Computed values

Calculations on Zn7CdS2Se2Te4 (Pm) with Stillinger-Weber (force field) yield a Hill-averaged shear modulus GH of 32.13 GPa, a polycrystalline Young's modulus (Hill) of 84.80 GPa, a highest Γ-point phonon frequency of the simulation cell of 408.8 cm^-1, an excess enthalpy over a mechanical mixture of R3m Cd₄SSeTe₂ and R3m Zn₄SSeTe₂ of -0.333 meV atom⁻¹, a ν_VRH of 0.320 and a longitudinal acoustic velocity (polycrystalline average) of 4.772 km/s.
With SevenNet-0 (machine-learned potential), we obtain for Hf₂CN (P4/mmm) a Hill-averaged shear modulus GH of 129.8 GPa, a polycrystalline Young's modulus (Hill) of 333.0 GPa, an excess enthalpy over a mechanical mixture of Fm3̄m HfN and Fm3̄m HfC of -58.03 meV atom⁻¹, a ν_VRH of 0.283, a longitudinal acoustic velocity (polycrystalline average) of 5.712 km/s and a shear sound speed (polycrystalline) of 3.143 km/s.
With PET-OMat-S (machine-learned potential), we obtain for WPO₅ (P4/nmm) a Hill-averaged shear modulus GH of 82.09 GPa, a polycrystalline Young's modulus (Hill) of 211.7 GPa, a highest Γ-point phonon frequency of the simulation cell of 1036 cm^-1, a ν_VRH of 0.289, a longitudinal acoustic velocity (polycrystalline average) of 6.923 km/s and a shear sound speed (polycrystalline) of 3.768 km/s.
With PET-OMAD-S (machine-learned potential), we obtain for MoRuN₂ (P6₃/mmc) a Hill-averaged shear modulus GH of 103.3 GPa, a polycrystalline Young's modulus (Hill) of 279.8 GPa, a single-crystal elastic constant C11 of 458.5 GPa, a single-crystal elastic constant C12 of 235.6 GPa, a single-crystal elastic constant C13 of 227.4 GPa and a single-crystal elastic constant C33 of 613.0 GPa.
With DFT-PBEsol, we obtain for RbBa₂PCl₂ (P6̄m2) a Hill-averaged shear modulus GH of 12.37 GPa, a polycrystalline Young's modulus (Hill) of 31.93 GPa, a single-crystal elastic constant C11 of 44.19 GPa, a single-crystal elastic constant C12 of 20.96 GPa and a single-crystal elastic constant C13 of 12.52 GPa.
Calculations on ZnCdRh4O8 (F-43m) with SevenNet-l3i5 (machine-learned potential) yield a Hill-averaged shear modulus GH of 29.23 GPa, a polycrystalline Young's modulus (Hill) of 82.76 GPa, a highest Γ-point phonon frequency of the simulation cell of 601.6 cm^-1, an excess enthalpy over a mechanical mixture of Fd3̄m ZnRh₂O₄ and Fd3̄m CdRh₂O₄ of 14.7 meV atom⁻¹, a ν_VRH of 0.415 and a longitudinal acoustic velocity (polycrystalline average) of 5.384 km/s.
With SevenNet-0 (machine-learned potential), we obtain for Rh₃Co₄Ru₅ (C2) a Hill-averaged shear modulus GH of 44.41 GPa, a polycrystalline Young's modulus (Hill) of 124.9 GPa, a highest Γ-point phonon frequency of the simulation cell of 227.9 cm^-1, an excess enthalpy over a mechanical mixture of P6̄m2 RhCo₃ and P6̄m2 RhRu₃ of 76.01 meV atom⁻¹, a ν_VRH of 0.406 and a longitudinal acoustic velocity (polycrystalline average) of 5.033 km/s.
Calculations on InGaNAs (P3m1) with PET-MAD-S 1.6 (machine-learned potential) yield a Hill-averaged shear modulus GH of 45.02 GPa, a polycrystalline Young's modulus (Hill) of 115.8 GPa, a single-crystal elastic constant C11 of 158.1 GPa, a single-crystal elastic constant C12 of 59.03 GPa, a single-crystal elastic constant C13 of 48.26 GPa and a single-crystal elastic constant C33 of 185.8 GPa.